Calculations on HgSb2SeSCl2 in Cm (+1% biaxial strain in the (100) plane) with PBEsol yield a theoretical smallest direct gap of 0.817 eV. With MACE-MPA-0 (machine-learned potential), we obtain for Ti$_{2}$NbAl in No. 123 (on the lattice of Ti2MoAl) a shear modulus (Hill average) of 35.90 GPa, a Young's modulus (Hill average) of 99.73 GPa, an elastic constant C11 of 163.1 GPa, an elastic constant C12 of 156.2 GPa, an elastic constant C13 of 118.3 GPa and an elastic constant C33 of 242.9 GPa. With HSE06, we obtain for ScInPbCl$_{6}$ in No. 149 (+1.5% uniaxial strain along [0001]) a volume of 33 Å³/atom. With HSE06, we obtain for In$_{2}$MnZnF$_{6}$ in No. 225 (-3% uniaxial strain along [110], other dimensions held) a theoretical band gap of 3.6 eV. Calculations on Ni$_{7}$Ag in No. 225 with r2SCAN+rVV10 yield a net moment of 0.6 μB/atom. With PBEsol, we obtain for BaCdSeTe in No. 160 a volume of 31 Å³/atom. Calculations on Sr$_{2}$Pd$_{2}$Al in No. 43 (+1% biaxial strain in the (001) plane) with r²SCAN yield a longest distance from Pd to its first shell of neighbours of 2.578 Å and a strain normal to the (001) plane of -0.900 %. Calculations on BaMg2Ge2 in I4/mmm with PBEsol yield an energy of formation of -0.5 eV/atom. Calculations on Pd9NiAg2 in P4/mmm (-3% biaxial strain in the (001) plane) with PBEsol yield a volume of 14 Å³/atom. With HSE06, we obtain for RhAgIr6 in P4/mmm an elastic constant C33 of 476.4 GPa, an elastic constant C44 of 174.9 GPa, a Poisson's ratio (Hill average) of 0.298, a longitudinal speed of sound in a polycrystal of 5.166 km/s, a transverse speed of sound in a polycrystal of 2.771 km/s and an elastic Debye temperature of 380.0 K. Calculations on Ga$_{7}$P$_{2}$As$_{3}$Sb$_{2}$ in No. 8 (at 2 GPa) with HSE06 yield a theoretical smallest direct gap of 1.098 eV and a median energy of the optical transitions of 4.658 eV. With HSE06, we obtain for ScRhSnAl4 in P4/mmm a density of states within about 0.2 eV of the Fermi level of 0.251 states/eV per atom. With GFN1-xTB (tight binding), we obtain for WSe$_{2}$ (tungsten diselenide) in No. 187 (+3% biaxial strain in the (0001) plane, other dimensions held) (remark: doubtful: it relaxed to a cell whose proportions differ from the given one's by over 8%) a mean electron mass of 0.82 m_e. Calculations on TaMo$_{2}$Si$_{3}$C$_{6}$ in No. 156 with PBEsol yield a density of states within about 0.4 eV of the Fermi level of 0.415 states/eV per atom. Calculations on Ti$_{3}$MoGe$_{2}$ in No. 164 with MS-PBEl (remark: doubtful: it includes the strain energy of another functional's geometry) yield an energy of formation of -0.5 eV/atom. Calculations on Cr2FeGaN in P4/mmm with PBEsol yield a bulk modulus of 247 GPa. Calculations on AgLiWO4 in I-4 (on the lattice of NaLiWO4) with PBE0 yield a theoretical smallest direct gap of 5.767 eV. Calculations on TaNi3Ge2 in P63/mmc with LDA yield a theoretical band gap of 0.0 eV. Calculations on FePtNi$_{3}$ in No. 63 (on the lattice of FeCoNi3) with PBEsol yield a density of states within about 0.2 eV of the Fermi level of 0.958 states/eV per atom, a spin polarisation near the Fermi level of -40.77 % and a largest spin moment on one atom of 2.702 μB. Calculations on Sb$_{2}$GaP$_{2}$As in No. 44 (on the lattice of In2GaP2As) with r²SCAN yield a density of states within about 0.2 eV of the Fermi level of 0.454 states/eV per atom. Calculations on Ti2MoGe2Si4 in C222 with LDA yield a density of states within about 0.2 eV of the Fermi level of 0.309 states/eV per atom. Calculations on LiH4PCO3 in P21/c (+2.4% uniaxial strain along [010], other dimensions held) with r2SCAN+D3(BJ) yield a mean electron mass of 0.62 m_e. With r²SCAN, we obtain for rutile titanium dioxide in No. 136 a hole mass (harmonic mean over directions) of 2.567 m_e and a highest zone-centre vibration of the computed cell of 811.6 cm⁻¹. As measured, TiO2 (anatase, I41/amd) has a hole mass of 0.8 m_e (298 K). Calculations on Co5Al4 in I4/mmm (-4.5% biaxial strain in the (001) plane) with r²SCAN yield a net moment of 0.5 μB/atom.